Calculated properties

HgZn4S3Te2(010) surface in Cm, 4.1 Å thick layer | HSE06 | theoretical minimum direct energy gap: 3.163 eV
Sr2Ir3CuGa4 in P-4m2, neutral interstitial H, pure-element reservoirs, 30-atom supercell | BEEF-vdW (remark: doubtful: it includes the strain energy of another functional's geometry) | E_f: 0.4 eV
Nb2InC MAX phase in P63/mmc, Sn substituting for In, 1 in 8 | PBEsol | density of states N(E) averaged over approximately E_F ± 0.4 eV: 0.449 states/eV per atom
LaInPo2(110) surface in Amm2, 9.7 Å thick layer | r2SCAN | surface energy per unit area: 0.4 J m⁻²
IrCo2Ag in R-3m | vdW-DF-cx | density of states N(E) averaged over approximately E_F ± 0.2 eV: 0.907 states/eV per atom | spin polarisation in the vicinity of the Fermi level: -34.10 % | maximum site-projected spin moment: 1.651 μB
Ag2CdGeS4 in I-42m, neutral Cd vacancy, 32-atom cell, from the pure elements | PBEsol | E_f: 2.5 eV
Ag3AsS4(100) surface in I-42m, 5.6 Å thick layer | HSE06 | theoretical band gap: 2.7 eV
Mo2CoNiSi2(11-20) surface in R3m, 3.9 Å thick layer | LDA | electron work function: 5.0 eV